First-principles data

crystal, space group, theory, remark, density of states within about 0.2 eV of the Fermi energy [states/eV per atom]
CuIn2GeO6, P-6m2, DFT (PBE), doubtful, 0.512